Ta3ScC4 [Cmmm, #65], neutral missing C atom, C-rich regime / r²SCAN / defect formation enthalpy ΔHf 0.8 eV